First-principles data

Tl4WO5 (thallium tungsten oxide) (space group I-4)
functional: DFT-HSE06
computed Eg: 2.7 eV